DFT results

[rev-vdW-DF2] Q³ α-cristobalite SiO2(101) surface (4.9 SiOH nm⁻²), band of the antisymmetric Hf-N stretch of N bonded to two C and Hf (mixed with the rock of CH3 bonded to N; symmetric N-C stretch of CH3 bonded to N; one mode per cell) at the reacting site after the step Zn-O-H* + Hf(NMe2)4 → Zn-O-Hf(NMe2)3* + HNMe2 (earlier: ZnMe2 binds at O-H and loses Me as CH4, then H2O replaces the grafted group's Me with OH, releasing CH4), simulation cell of 1.6 nm² (remark: such values missed their lab check in r2SCAN+rVV10; the product may have lower forms): ν̃_harm = 527 cm-1
[r2SCAN+rVV10] β-Si3N4(0001) surface terminated with 6.0 NH2 and 6.0 NH per nm², band of the rock of CH3 bonded to C (mixed with the C-C stretch of CH3 bonded to C; 2 modes per cell) at the reacting site after the step N-H* + Ru(EtCp)(dmpd) → N-Ru(EtCp)* + Hdmpd (dmpd = 2,4-dimethylpentadienyl), simulation cell of 1.5 nm² (remark: such values missed their lab check in r2SCAN+rVV10; the product may have lower forms): intensity-weighted centroid of the harmonic frequencies = 1074 cm-1, harmonic frequency with H replaced by D = 881 cm-1